Within r2SCAN+rVV10, TlSbP2S6 (P21) is found to have a bandgap pressure coefficient αP of -175 meV/GPa, a calculated derivative of the band gap with respect to ln V of 3.65 eV, a calculated volume deformation potential of the minimum direct band gap of 3.50 eV and a bulk modulus of elasticity of 20.9 GPa.

Within r2SCAN, LaCu3Se3 (R-3) is found to have a bandgap pressure coefficient αP of -11.1 meV/GPa, a calculated derivative of the band gap with respect to ln V of 0.71 eV, a calculated volume deformation potential of the minimum direct band gap of -2.15 eV and a bulk modulus of elasticity of 64.2 GPa.

Within r2SCAN, YBiTeO6 (P-31c) is found to have a bandgap pressure coefficient αP of 5.6 meV/GPa, a calculated derivative of the band gap with respect to ln V of -0.66 eV, a calculated volume deformation potential of the minimum direct band gap of -0.66 eV and a bulk modulus of elasticity of 119 GPa.

AgZnF6 (P-31c) was studied in r2SCAN, where its bandgap pressure coefficient αP equals -0.1 meV/GPa, its calculated derivative of the band gap with respect to ln V equals 0.00 eV, its calculated volume deformation potential of the minimum direct band gap equals 0.03 eV, its fractional change in magnetic moment per fractional change in volume equals -0.22 and its bulk modulus of elasticity equals 40.5 GPa.

Within r2SCAN+U, Ca2NiIrO6 (P21/c) is found to have a bandgap pressure coefficient αP of -3.3 meV/GPa, a calculated derivative of the band gap with respect to ln V of 0.52 eV, a calculated volume deformation potential of the minimum direct band gap of 0.52 eV, a fractional change in magnetic moment per fractional change in volume of 0.27 and a bulk modulus of elasticity of 156 GPa.

Within r2SCAN+rVV10, BiSbSe3 (Pnma) is found to have a bandgap pressure coefficient αP of -32.4 meV/GPa, a calculated derivative of the band gap with respect to ln V of 0.89 eV and a bulk modulus of elasticity of 27.4 GPa.

Y2O2(SO4) (C2/c) was studied in r2SCAN, where its bandgap pressure coefficient αP equals 21.6 meV/GPa, its calculated derivative of the band gap with respect to ln V equals -2.84 eV, its calculated volume deformation potential of the minimum direct band gap equals -2.42 eV and its bulk modulus of elasticity equals 131 GPa.

ZnAlF5·2H2O (Imma) was studied in r2SCAN, where its bandgap pressure coefficient αP equals 28.6 meV/GPa, its calculated derivative of the band gap with respect to ln V equals -2.06 eV, its calculated volume deformation potential of the minimum direct band gap equals -3.04 eV and its bulk modulus of elasticity equals 71.9 GPa.

Ba4GeAs4 (P42/nmc) was studied in r2SCAN+rVV10, where its bandgap pressure coefficient αP equals -23.6 meV/GPa, its calculated derivative of the band gap with respect to ln V equals 0.95 eV, its calculated volume deformation potential of the minimum direct band gap equals 0.77 eV and its bulk modulus of elasticity equals 40.1 GPa.

Within r2SCAN+rVV10, As2Se2S (R-3m) is found to have a bandgap pressure coefficient αP of -128 meV/GPa, a calculated derivative of the band gap with respect to ln V of 4.44 eV, a calculated volume deformation potential of the minimum direct band gap of 4.44 eV and a bulk modulus of elasticity of 34.7 GPa.

Within r2SCAN, Sr2ScSbO6 (P21/c) is found to have a bandgap pressure coefficient αP of 52.6 meV/GPa, a calculated derivative of the band gap with respect to ln V of -8.37 eV, a calculated volume deformation potential of the minimum direct band gap of -8.50 eV and a bulk modulus of elasticity of 159 GPa.

La9AlGe3S21 (R3) was studied in r2SCAN, where its bandgap pressure coefficient αP equals -26.1 meV/GPa, its calculated derivative of the band gap with respect to ln V equals 1.65 eV and its bulk modulus of elasticity equals 63.2 GPa.

Within r2SCAN, Li2CrO4·2H2O (P212121) is found to have a bandgap pressure coefficient αP of 8.4 meV/GPa, a calculated derivative of the band gap with respect to ln V of -0.32 eV, a calculated volume deformation potential of the minimum direct band gap of -0.32 eV and a bulk modulus of elasticity of 37.7 GPa.

Within r2SCAN+U, Sr2MnO3F (P4/nmm) is found to have a bandgap pressure coefficient αP of 15.7 meV/GPa, a calculated derivative of the band gap with respect to ln V of -1.81 eV, a calculated volume deformation potential of the minimum direct band gap of -1.82 eV, a fractional change in magnetic moment per fractional change in volume of 0.21 and a bulk modulus of elasticity of 116 GPa.

Within r2SCAN+rVV10, Sr2HfSe4 (Pbam) is found to have a bandgap pressure coefficient αP of -47.3 meV/GPa, a calculated derivative of the band gap with respect to ln V of 2.40 eV, a calculated volume deformation potential of the minimum direct band gap of 2.40 eV and a bulk modulus of elasticity of 50.6 GPa.

Within r2SCAN, Ba4ErRu3O12 (Cm) (remark: 4f levels left out; 4f moments left out) is found to have a bandgap pressure coefficient αP of -2.3 meV/GPa, a calculated derivative of the band gap with respect to ln V of 0.28 eV, a calculated volume deformation potential of the minimum direct band gap of 0.28 eV, a fractional change in magnetic moment per fractional change in volume of 0.71 and a bulk modulus of elasticity of 121 GPa.

Within r2SCAN+rVV10, wurtzite InP is found to have a bandgap pressure coefficient αP of 83.1 meV/GPa, a calculated derivative of the band gap with respect to ln V of -5.86 eV, a calculated volume deformation potential of the minimum direct band gap of -5.86 eV and a bulk modulus of elasticity of 70.4 GPa. Experimentally, InP (F-43m) has a pressure slope of the gap of 85 meV/GPa (direct gap). Experimentally, InP (zincblende, F-43m) has a bulk modulus of 71.1 GPa (300 K, derived from measured elastic constants, ultrasonic wave velocity).

Within r2SCAN+rVV10, CH2ClHgN5 (P21/c) is found to have a bandgap pressure coefficient αP of 36.3 meV/GPa, a calculated derivative of the band gap with respect to ln V of -1.14 eV, a calculated volume deformation potential of the minimum direct band gap of -1.56 eV and a bulk modulus of elasticity of 31.4 GPa.

Within r2SCAN, Ba2SrWO6 (C2/m) is found to have a bandgap pressure coefficient αP of 11.8 meV/GPa, a calculated derivative of the band gap with respect to ln V of -1.33 eV, a calculated volume deformation potential of the minimum direct band gap of -1.96 eV and a bulk modulus of elasticity of 113 GPa.

Within r2SCAN+rVV10, AgSb2F12 (P-1) is found to have a bandgap pressure coefficient αP of -29.3 meV/GPa, a calculated derivative of the band gap with respect to ln V of 0.68 eV, a calculated volume deformation potential of the minimum direct band gap of 0.61 eV, a fractional change in magnetic moment per fractional change in volume of -0.03 and a bulk modulus of elasticity of 23.3 GPa.

rhombohedral perovskite CsGeBr3 was studied in r2SCAN+rVV10, where its bandgap pressure coefficient αP equals -487 meV/GPa, its calculated derivative of the band gap with respect to ln V equals 6.92 eV, its calculated volume deformation potential of the minimum direct band gap equals 6.92 eV and its bulk modulus of elasticity equals 14.2 GPa.

cubic RuSe2 was studied in r2SCAN, where its bandgap pressure coefficient αP equals -6.5 meV/GPa, its calculated derivative of the band gap with respect to ln V equals 0.97 eV, its calculated volume deformation potential of the minimum direct band gap equals 0.42 eV and its bulk modulus of elasticity equals 149 GPa.

Ba8Bi4O17 (I4mm) was studied in r2SCAN, where its bandgap pressure coefficient αP equals 5.5 meV/GPa, its calculated derivative of the band gap with respect to ln V equals -0.36 eV, its calculated volume deformation potential of the minimum direct band gap equals 2.67 eV and its bulk modulus of elasticity equals 64.4 GPa.

CaY2PdO6 (P21/c) was studied in r2SCAN, where its bandgap pressure coefficient αP equals 18.0 meV/GPa, its calculated derivative of the band gap with respect to ln V equals -2.53 eV, its calculated volume deformation potential of the minimum direct band gap equals -2.07 eV and its bulk modulus of elasticity equals 141 GPa.